Computed values

Pu3S8ScTl4 (R-3m) was studied in r2SCAN+rVV10, where its closest Sc–S contact distance equals 2.64 Å, its closest Pu–S contact distance equals 2.77 Å and its closest Tl–S contact distance equals 3.19 Å.
KTlIn2Cl4 (P2/m) was studied in r2SCAN+rVV10, where its closest K–Cl contact distance equals 3.11 Å, its closest In–Cl contact distance equals 3.15 Å and its closest Tl–Cl contact distance equals 3.17 Å.
CoSi2Sr (Cmcm) was studied in r²SCAN, where its closest Co–Si contact distance equals 2.32 Å and its closest Sr–Co contact distance equals 3.12 Å.
Pt2NiSn (P4/mmm) was studied in r²SCAN, where its closest Pt–Ni contact distance equals 2.77 Å and its closest Pt–Sn contact distance equals 2.77 Å.
Within r2SCAN+rVV10, Cs3K2P4 (C2/m) is found to have a nearest-neighbour P–P distance of 2.18 Å, a closest K–P contact distance of 3.33 Å and a closest Cs–P contact distance of 3.54 Å.
Within r²SCAN, AlBa4NbO8 (Cmmm) is found to have a closest Al–O contact distance of 1.93 Å, a closest Nb–O contact distance of 2.00 Å and a closest Ba–O contact distance of 2.73 Å.
AgSe4TlU (P-1) was studied in r2SCAN+rVV10, where its closest Ag–Se contact distance equals 2.51 Å, its nearest-neighbour Se–Se distance equals 2.57 Å, its closest U–Se contact distance equals 2.74 Å and its closest Tl–Se contact distance equals 3.13 Å.
GaZr2 (P6_3/mmc) was studied in r²SCAN, where its closest Zr–Ga contact distance equals 2.81 Å and its nearest-neighbour Zr–Zr distance equals 2.93 Å.
CsBaSb (P63/mmc) was studied in r2SCAN+rVV10, where its closest Ba–Sb contact distance equals 3.56 Å and its nearest-neighbour Cs–Cs distance equals 3.76 Å.
LaTa2Ge2 (I4/mmm) was studied in r²SCAN, where its nearest-neighbour Ge–Ge distance equals 2.64 Å, its closest Ta–Ge contact distance equals 2.69 Å and its closest La–Ge contact distance equals 3.20 Å.
PdRh2Te4 (C2/m) was studied in r²SCAN, where its closest Rh–Te contact distance equals 2.63 Å and its closest Pd–Te contact distance equals 2.79 Å.
Within r²SCAN, Au3Co2Zr3 (P-62m) is found to have a closest Zr–Co contact distance of 2.66 Å and a closest Co–Au contact distance of 2.76 Å.
Within r2SCAN+rVV10, BaGeOSr2 (P4/mmm) is found to have a closest Sr–O contact distance of 2.54 Å, a closest Ba–O contact distance of 2.63 Å and a closest Ba–Ge contact distance of 3.59 Å.
Ga2InRh5Y2 (P4/mbm) was studied in r²SCAN, where its closest Rh–Ga contact distance equals 2.47 Å, its closest Rh–In contact distance equals 2.79 Å and its closest Y–Ga contact distance equals 2.80 Å.
Within r²SCAN, GeLaNi2P (P4/nmm) is found to have a closest Ni–P contact distance of 2.32 Å, a closest Ni–Ge contact distance of 2.42 Å and a closest La–Ni contact distance of 3.08 Å.
CaIn3Sn2 (Cmmm) was studied in r²SCAN, where its closest In–Sn contact distance equals 3.22 Å and its closest Ca–In contact distance equals 3.33 Å.
Within r²SCAN, Zr3Cu4Al2 (C2/m) is found to have a closest Cu–Al contact distance of 2.44 Å and a closest Zr–Cu contact distance of 2.68 Å.
half-Heusler VRuSb (F-43m) was studied in r²SCAN, where its closest Ru–Sb contact distance equals 2.60 Å and its closest V–Ru contact distance equals 2.60 Å.
Within r²SCAN, Eu2OSc2Sn2 (I4/mmm) is found to have a closest Sc–O contact distance of 2.26 Å, a closest Eu–O contact distance of 2.77 Å and a closest Sc–Sn contact distance of 3.07 Å.
Within r²SCAN, NiCo2S4 (nickel cobalt sulphide) (P4_122) is found to have a closest Co–S contact distance of 2.20 Å and a closest Ni–S contact distance of 2.29 Å.
Li3In(AsO4)2 (C2/m) was studied in r²SCAN, where its closest As–O contact distance equals 1.65 Å, its closest Li–O contact distance equals 1.91 Å and its closest In–O contact distance equals 2.15 Å.
V2MnRu (P4/mmm) was studied in r²SCAN, where its closest V–Mn contact distance equals 2.57 Å and its closest V–Ru contact distance equals 2.60 Å.
Rb2MgSnSe4 (I-42m) was studied in r2SCAN+rVV10, where its closest Sn–Se contact distance equals 2.55 Å, its closest Mg–Se contact distance equals 2.62 Å and its nearest-neighbour Rb–Rb distance equals 3.44 Å.
Ti2FeB2 (P4/mbm) was studied in r²SCAN, where its nearest-neighbour B–B distance equals 1.79 Å, its closest Fe–B contact distance equals 2.30 Å and its closest Ti–B contact distance equals 2.31 Å.